Calculated properties

[r2SCAN+rVV10] ZrSSe monolayer (S-Zr-Se from the bottom) on SnS2, the upper layer displaced by 7/12 of the long diagonal of the cell relative to AbC CaB stacking, bottom-up stacking notation with anions in capitals, lattice-matched by strain, the AbC AbC registry lies at 1/3 (remark: not checked against measurements): energy relative to AbC AbC stacking = 19.67 meV per unit cell, interlayer spacing between the facing atomic planes = 3.150 Å, electrostatic potential step (vacuum above minus below) = -18.1 mV
[r2SCAN meta-GGA] MgZnO2 [Pmc21], P on O's site, an ordered alloy, on the 2a site with 2 Mg + 2 Zn neighbours at a mean 1.98 Å (remark: this charge state isn't settled): Bader charge of the P atom (defect charge +1) = -0.37 e
[rev-vdW-DF2] HI adsorbed on Si-terminated IrSi(011) (axes b < a < c) precovered with 8.9 I per nm², 1.57 nm² cell (remark: this method missed its lab check on clean surfaces; an adsorbed state may be short-lived; it binds differently on the clean surface): change in adsorption energy from the clean surface (positive if weaker) = 0.11 eV
[r2SCAN meta-GGA] amorphous 2:1:3 indium-gallium-zinc oxide, Zn atom (bonded to 3 O and 1 H; to 4 O without the defect; 1.80 Å from the defect) at an O vacancy holding one H (charge -1; as H on metal; the missing O was bonded to 2 In and 2 Zn; nearest metals Zn at 1.8 Å, Zn at 1.9 Å, In at 2.4 Å, In at 3.1 Å and Zn at 3.5 Å) (remark: not checked against measurements; a learned potential made the glass; the structure isn't a minimum in HSE06; it may ionize in a larger cell; metals trap two of the electrons, and in HSE06 such forms are almost never as stable as charge +1; without the cell's charged background, about 0.2 eV higher per unit of positive charge; with the core hole its sign may differ): initial-state Zn 1s binding-energy shift (relative to its element's mean in the defect-free film) = 0.64 eV, initial-state Zn 1s binding-energy shift (relative to the same atom without the defect) = 0.77 eV
[a mean-field microkinetic model on rev-vdW-DF2 (worse than guessing on published processes)] thermal ALD of CuAl2 on Al-terminated θ-CuAl2(001) from Cu(P(CH3)3)Cp, then Al(CH3CH(CH2)CH3)3, doses: 10 Pa for 2 s then 100 Pa for 10 s, with 5 s purges (remark: this model missed its lab check; the precursor already loosens a ligand as it lands; the model has no sink for the precursor's carbon, so any that stays limits growth; saturation is unsure, as dense layers rebuild the surface; the cycles deposit an excess of the co-reactant's metal, off the film's composition, with solid C favoured; the amount may depend on the film's assumed reach; the co-reactant alone keeps depositing its own metal; not yet steady): net Al growth per cycle (200 °C) = 15000 atoms/nm²
[HISS] regular Si-Si bond with added H near the interface of SiO2 on relaxed Si0.5Ge0.5(001), 0.7 angstroms inside the Si0.5Ge0.5 from interface 2 (remark: one site in one model; the passivant doesn't stay bonded at the defect; the same calculation in HSE06 missed its lab check): transition level above valence band of Si0.5Ge0.5 (+1/-1) = 0.77 eV
[CCSD(T)//ωB97X-D3(BJ)] gas-phase ion-pair formation e⁻ + AlCl2(OtBu) → AlCl(OtBu)⁺ (rearranged) + Cl⁻ + e⁻ (remark: not checked against measurements): thermochemical threshold energy at 0 K = 8.52 eV
[binary-encounter-Bethe (BEB) theory on G0W0 levels//ωB97X-D3(BJ)] gaseous Ga(NH3), name: amminegallium (remark: not checked against measurements): electron energy at the peak of the ionization cross section = 56 eV
[HISS] N dangling bond plus added H (two Si back-bonds) near the Si3N4/GaN polar-face interfaces, interface 2, GaN (000-1) (N face)/amorphous Si3N4, d = 2.5 Å into the Si3N4 (remark: one site in one model; a lower structure may be missing; not checked against measurements): binding energy (positive if bound) relative to a free H atom (Fermi level at mid-gap of GaN) = 4.10 eV, binding energy (positive if bound) relative to a free H atom (Fermi level at the CBM of GaN) = 2.59 eV
[HSE06 hybrid DFT] monoclinic ZrO2 [P21/c], Cl on O's site next to Y on Zr's site, charge -1, spin 1/2, on the O site with 3 Zr at a mean 2.09 Å, about C1 symmetry, nucleus: Zr with 7 O at 2.06 to 2.29 Å, 3.11 Å from the atom with the most spin (remark: hardly checked against measurements for such a metal; the orbital term is left out, and may be large; the isotropic part lacks core polarization): axial ⁹¹Zr hyperfine coupling b (A∥ = a + 2b) = -6.97 MHz
[r2SCAN+rVV10] Si(001)-2×1 slab with Ge as its top layer and no other adsorbates, reaction CH2CH(CH3)2* → H* + CH2C(CH3)2(g) (β-hydride elimination; the group's β H atom goes to a surface Ge atom that is two bonds from its site) at the two atoms of one dimer (Ge-CH2CH(CH3)2 and Ge-H), cell area 2.36 nm²: change in the cell's outward dipole (at the transition state, from the surface before the step) = 0.51 e Å, Hirshfeld charge of the reacting H atom (at the transition state) = -0.06 e
[GGA-PBEsol] an uncharged 180° domain wall in an NbOI2-type monolayer of NbOFCl (Cl and F on alternate bridges, with the metals paired across Cl), started between two pairs of chains, two walls per 2 cells (remark: not checked against measurements; the wall may be at a saddle, and functionals differ widely): wall energy (negative if stripes are preferred) = -2.01 meV/Å, peak polar displacement between the walls as a share of the uniform layer's = 1.07
[r2SCAN meta-GGA] amorphous Ga-Zn oxide (Ga:Zn = 2:1), Zn atom (bonded to 4 O; 3.48 Å from the defect) at an O vacancy holding one H (charge -1; as H on metal; the missing O was bonded to 3 Ga; nearest metals Ga at 1.2 Å, Ga at 1.8 Å, Ga at 2.8 Å, Ga at 2.9 Å and Zn at 3.5 Å) (remark: not checked against measurements; a learned potential made the glass; metals trap two of the electrons; without the cell's charged background, about 0.2 eV higher per unit of positive charge; with the core hole its sign may differ): initial-state Zn 1s binding-energy shift (relative to its element's mean in the defect-free film) = 0.16 eV, initial-state Zn 1s binding-energy shift (relative to the same atom without the defect) = -0.09 eV
[GGA-PBEsol] Zr diffusion along the Σ5(310)[001] symmetric tilt GB in bcc Mo (remark: the same calculation in r2SCAN missed its lab check; may depend on the cell's width): activation energy including any defect formation (along [001]) = 2.87 eV, activation energy in the easiest direction minus the bulk's = -1.30 eV, activation energy in the easiest direction minus the bulk's, plus the segregation energy = -1.74 eV
[optB88-vdW//rev-vdW-DF2] CH3C(CH)OH* dissociating to CH3C(CH)O* + H* on Al/Cu-terminated η2-CuAl(001) (b < c < a) (remark: not checked against measurements): reaction energy (each species adsorbed separately) = -1.10 eV
[RPBE on rescaled r2SCAN geometries] MoSi2 [I4/mmm], freestanding (110) thin film (t = 2.94 nm), 13-atomic-layer slab, ordered N adsorption on the top side at a coverage of 5.6 × 10¹⁴ atoms/cm² (remark: this method missed its lab check on elements' work functions): work function (mean of the top and bottom faces) = 4.39 eV
[GGA-PBEsol] one Pb adatom on Cl/Si(100)-(2×1) with Cl–Si–Si–Cl dimers (remark: the same calculation in r2SCAN+rVV10 missed its lab check on metal adatoms; the adatom is metastable, as it's lower once it enters or rearranges the surface): adsorption energy from the free atom (negative if bound) = -1.946 eV
[HSE06 hybrid DFT] HfO4Zr [P2_1], Li incorporated on the Hf sublattice, ordered alloy, chemical potentials referenced to the elemental phases (remark: a hybrid suits this metal reservoir poorly; not checked against measurements): formation energy with Fermi level in mid gap = 6.73 eV, most stable charge with Fermi level in mid gap = -3 e, formation energy with Fermi level at valence band top (charge +1) = 9.66 eV, formation energy with Fermi level at valence band top (charge 0) = 10.70 eV, formation energy with Fermi level at valence band top (charge -1) = 11.89 eV, formation energy with Fermi level at valence band top (charge -3) = 15.33 eV
[HSE06 on r2SCAN geometries] amorphous oxide of Ga and Zn in the atomic ratio 1:1, Zn atom (neighbours O at 1.94, 1.94, 1.96 and 2.06 Å; nearest metal Ga at 2.91 Å; 4.58 Å from the defect) at an O vacancy holding one H (charge 0; as H on metal; the missing O was bonded to 1 Ga and 3 Zn; nearest metals Zn at 1.9 Å, Zn at 2.1 Å, Ga at 2.1 Å, Zn at 3.0 Å and Ga at 3.3 Å) (remark: not checked against measurements; a learned potential made the glass; the structure isn't a minimum in HSE06; it may ionize in a larger cell; the isotropic part lacks core polarization; this form is never the stable one in HSE06): isotropic ⁶⁷Zn hyperfine coupling = 34.5 MHz, principal ⁶⁷Zn hyperfine value (smallest in size) = 34.0 MHz, principal ⁶⁷Zn hyperfine value (middle in size) = 34.5 MHz, principal ⁶⁷Zn hyperfine value (largest in size) = 34.9 MHz
[GGA-PBEsol] α-cristobalite SiO2(101) surface with 4.9 single silanol groups per nm², band of the Si-O stretch of OH bonded to Hf and Si (one mode per cell) at the reacting site before the step O-HfCl3* + H2O → O-HfCl2(OH)* + HCl (earlier: HfCl4 binds at O-H and loses Cl as HCl), 1.6 nm² surface cell (remark: not checked against measurements; less sure, as it couples to atoms that were held; rough, from few k-points): infrared intensity (per cell, summed over both in-plane directions) = 490 km/mol
[optB88-vdW on rev-vdW-DF2 geometries] hydroxylated α-Al2O3(1-102), with 4.1 terminal OH and 4.1 bridging OH per nm², ordered monolayer of the aminosilane C8H21NSi (O-H* + R-SiMe2(NMe2) → O-SiMe2R* + HNMe2, R = butyl), 2.74 molecules per nm², 2 per cell (remark: this kind of calculation missed its lab check; such changes were mostly too negative): change in work function on coating (the step in the vacuum level, with no band bending) = 0.22 eV
[r2SCAN ΔSCF on r2SCAN+rVV10 geometries] hydroxylated wurtzite ZnO(10-10) with 3.0 terminal OH, 3.0 bridging OH and 3.0 H2O per nm², N atom (in C6H18N3Sn; bonded to 2 C and Sn; one of 2 alike) of the adsorbed product of the step O-H* + Sn(NMe2)4 → O-Sn(NMe2)3* + HNMe2, coverage = 0.75/nm2 (remark: its lab check passed, but had no case like this; the product may have lower forms): core-level N 1s binding energy (from the vacuum level of the adsorbate-free surface, calibrated to one measured line) = 402.26 eV
[ωB97M-V//ωB97X-D3(BJ)] gas-phase dissociation In(OH)(Me-amd)2⁻ (rearranged) → In(Me-amd)2 + OH⁻, Me-amd: N,N'-dimethylacetamidinato (remark: not checked against measurements): dissociation energy at 0 K = 2.33 eV
[GGA-PBEsol] adsorbate-free InAs(110), band of the rock of CH3 bonded to N (the higher in wavenumber of 2 such; one mode per cell) at the reacting site after the step SiMe3(NMe2) → SiMe3* + NMe2*, 1.6 nm² surface cell (remark: the product may have lower forms): harmonic wavenumber = 1194 cm-1